DFT results

Calculations on Hf2ON2 (I-42d) with r2SCAN+rVV10 yield a theoretical density of 10.42 g/cc, a decomposition energy (negative if stable) of 165 meV/atom and an E_coh of 7.53 eV/atom.